First-principles data

Calculations on CsCl-type lithium iodide with HSE06 yield a computed electronic band gap of 2.6 eV. When LiI (Fm-3m) is measured, the band gap is 5.9 eV.
With PBE0@PBE, we obtain for cubic zinc sulfide a computed electronic band gap of 4.2 eV. When it is measured, the band gap is 3.54 eV (β, 300 K).
Calculations on Hg₂SSe in #156 with PBE yield a computed electronic band gap of 0.0 eV.
With LDA (VWN), we obtain for VWSi₄ in #65 a computed electronic band gap of 0.0 eV.
Calculations on NaTaN2 in R-3m with LDA yield a computed electronic band gap of 1.2 eV.
Calculations on BaAu₂ in #191 with optB88-vdW yield a computed electronic band gap of 0.0 eV.
Calculations on cristobalite-type boron phosphate ((110) in-plane biaxial strain of +0.5%) with HSE06@PBE yield a computed electronic band gap of 9.5 eV.
Calculations on vanadium monoselenide in #194 (cell parameters taken from NiSe) with r2SCAN yield a computed electronic band gap of 0.0 eV.
With HSE06@PBE, we obtain for CuAu-ordered GaAlN₂ in #115 a computed electronic band gap of 4.2 eV.
With GW (G0W0 from PBE), we obtain for zinc blende aluminum phosphide ((001) in-plane biaxial strain of -1.2%) a computed electronic band gap of 2.2 eV. Experimentally, unstrained AlP (zincblende, F-43m) has a band gap of 2.45 eV (298 K, indirect).
Calculations on aluminum nitride (uniaxial strain ∥ [11̄00]: +2.4%, transverse dimensions constant) with GW (G0W0 from PBE) yield a computed electronic band gap of 5.6 eV. As measured, unstrained AlN (2H, P63mc) has a band gap of 6.2 eV (300 K).
Calculations on YNiSb in #216 (4.5 GPa) with BLYP yield a computed electronic band gap of 0.3 eV.
Calculations on CuAu-ordered GaAlAs₂ in #115 with rev-vdW-DF2 yield a computed electronic band gap of 0.9 eV.
Calculations on rock-salt PbTe in Fm-3m with GW (G0W0 from PBE) yield a computed electronic band gap of 1.1 eV. Measurements on PbTe (Fm-3m) find a band gap of 0.31 eV (rock salt, 300 K).
With r2SCANh, we obtain for wurtzite CdS in P63mc a computed electronic band gap of 2.3 eV. In experiments on it, the band gap is 2.42 eV (wurtzite, at Γ).
Calculations on zinc-blende InP in F-43m with HSE06 yield a computed electronic band gap of 1.3 eV. In experiments on it, the band gap is 1.42 eV (zincblende, 0 K).